Ga4AlAsBi4 (R3m) by PET-OMAD-S (machine-learned potential) => Hill-averaged shear modulus G$_H$ 19.64 GPa, Young's modulus (Voigt–Reuss–Hill average) 51.17 GPa, elastic constant C$_{11}$ 71.54 GPa, elastic constant C$_{12}$ 30.78 GPa, elastic constant C$_{13}$ 24.67 GPa, elastic constant C$_{33}$ 85.17 GPa
VMo (Fd$\bar{3}$m) by PET-OMAD-S (machine-learned potential) => Hill-averaged shear modulus G$_H$ 56.87 GPa, Young's modulus (Voigt–Reuss–Hill average) 156.8 GPa, elastic constant C$_{11}$ 335.4 GPa, elastic constant C$_{12}$ 155.5 GPa, elastic constant C$_{44}$ 41.47 GPa, Poisson's ratio (Voigt–Reuss–Hill average) 0.379
PbZrP2O8 (P-3m1) by DFT (PBEsol) => Hill-averaged shear modulus G$_H$ 34.32 GPa, Young's modulus (Voigt–Reuss–Hill average) 89.95 GPa, elastic constant C$_{11}$ 157.3 GPa, elastic constant C$_{12}$ 95.95 GPa, elastic constant C$_{13}$ 39.33 GPa
Co$_7$Al$_2$ (P$\bar{3}$m1) by EAM (force field) => Hill-averaged shear modulus G$_H$ 56.68 GPa, Young's modulus (Voigt–Reuss–Hill average) 153.8 GPa, elastic constant C$_{11}$ 295.5 GPa, elastic constant C$_{12}$ 137.4 GPa, elastic constant C$_{13}$ 108.3 GPa, elastic constant C$_{33}$ 314.4 GPa
Cu$_3$HgAl$_8$ (Pm$\bar{3}$m) by PET-OMat-S (machine-learned potential) => Hill-averaged shear modulus G$_H$ 37.48 GPa, Young's modulus (Voigt–Reuss–Hill average) 98.23 GPa, largest normal-mode wavenumber at the simulation cell's Brillouin-zone center 312.3 cm^-1, excess enthalpy over a mechanical mixture of Fm$\bar{3}$m HgAl$_2$ and Fm$\bar{3}$m CuAl$_2$ -1.176 meV per atom, Poisson's ratio (Voigt–Reuss–Hill average) 0.310, aggregate compressional wave velocity V$_P$ 5.271 km/s
HfZrCu$_2$ (P4mm) by MACE-MPA-0 (machine-learned potential) => Hill-averaged shear modulus G$_H$ 49.21 GPa, Young's modulus (Voigt–Reuss–Hill average) 130.2 GPa, elastic constant C$_{11}$ 172.4 GPa, elastic constant C$_{12}$ 95.36 GPa, elastic constant C$_{13}$ 103.2 GPa, elastic constant C$_{33}$ 153.0 GPa
Cs2MgI2Cl2 (I4/mmm) by PET-OMAD-S (machine-learned potential) => Hill-averaged shear modulus G$_H$ 5.41 GPa, Young's modulus (Voigt–Reuss–Hill average) 14.54 GPa, elastic constant C$_{11}$ 31.34 GPa, elastic constant C$_{12}$ 16.63 GPa, elastic constant C$_{13}$ 5.81 GPa, elastic constant C$_{33}$ 24.37 GPa
Al$_3$InP$_2$As$_2$ (Pmm2) by r2SCAN meta-GGA => Hill-averaged shear modulus G$_H$ 43.32 GPa, Young's modulus (Voigt–Reuss–Hill average) 109.7 GPa, Poisson's ratio (Voigt–Reuss–Hill average) 0.266, Vickers hardness (empirical model) 6.541 GPa, aggregate compressional wave velocity V$_P$ 6.062 km/s
BeMg$_3$O$_4$ (I$\bar{4}$2m) by DFT (PBEsol) => Hill-averaged shear modulus G$_H$ 57.21 GPa, Young's modulus (Voigt–Reuss–Hill average) 150.8 GPa, elastic constant C$_{11}$ 184.8 GPa, elastic constant C$_{12}$ 115.0 GPa, elastic constant C$_{13}$ 121.1 GPa
Hf2InN (P63/mmc) by PET-MAD-S 1.6 (machine-learned potential) => Hill-averaged shear modulus G$_H$ 87.36 GPa, Young's modulus (Voigt–Reuss–Hill average) 212.9 GPa, elastic constant C$_{11}$ 240.7 GPa, elastic constant C$_{12}$ 53.77 GPa, elastic constant C$_{13}$ 74.68 GPa, elastic constant C$_{33}$ 250.5 GPa
ZrRu2Si2 (I4/mmm) by PET-OMat-S (machine-learned potential) => Hill-averaged shear modulus G$_H$ 77.76 GPa, Young's modulus (Voigt–Reuss–Hill average) 204.7 GPa, elastic constant C$_{11}$ 292.2 GPa, elastic constant C$_{12}$ 133.2 GPa, elastic constant C$_{13}$ 134.4 GPa, elastic constant C$_{33}$ 283.6 GPa
Sc$_2$CAs (P6$_3$/mmc) by SevenNet-l3i5 (machine-learned potential) => Hill-averaged shear modulus G$_H$ 63.37 GPa, Young's modulus (Voigt–Reuss–Hill average) 160.8 GPa, elastic constant C$_{11}$ 186.8 GPa, elastic constant C$_{12}$ 81.79 GPa, elastic constant C$_{13}$ 78.53 GPa, elastic constant C$_{33}$ 189.8 GPa
Pt2Pd2Hg (Immm) by PET-OMat-S (machine-learned potential) => Hill-averaged shear modulus G$_H$ 36.22 GPa, Young's modulus (Voigt–Reuss–Hill average) 101.4 GPa, Poisson's ratio (Voigt–Reuss–Hill average) 0.400, aggregate compressional wave velocity V$_P$ 3.662 km/s, polycrystalline shear wave velocity 1.495 km/s, Θ$_D$ (elastic) 198.0 K
Mg2LaTaO6 (P21/c) by DFT (PBEsol) => Hill-averaged shear modulus G$_H$ 71.29 GPa, Young's modulus (Voigt–Reuss–Hill average) 184.7 GPa, Poisson's ratio (Voigt–Reuss–Hill average) 0.296, aggregate compressional wave velocity V$_P$ 6.250 km/s, polycrystalline shear wave velocity 3.366 km/s
Ta3GaC2 (P63/mmc) by PET-OMAD-S (machine-learned potential) => Hill-averaged shear modulus G$_H$ 111.9 GPa, Young's modulus (Voigt–Reuss–Hill average) 285.5 GPa, elastic constant C$_{11}$ 335.6 GPa, elastic constant C$_{12}$ 120.7 GPa, elastic constant C$_{13}$ 171.1 GPa, elastic constant C$_{33}$ 319.1 GPa
MgBe$_4$SSe$_4$ (I$\bar{4}$m2) by PET-MAD-S 1.6 (machine-learned potential) => Hill-averaged shear modulus G$_H$ 42.53 GPa, Young's modulus (Voigt–Reuss–Hill average) 106.6 GPa, elastic constant C$_{11}$ 144.0 GPa, elastic constant C$_{12}$ 19.90 GPa, elastic constant C$_{13}$ 49.72 GPa, elastic constant C$_{33}$ 121.3 GPa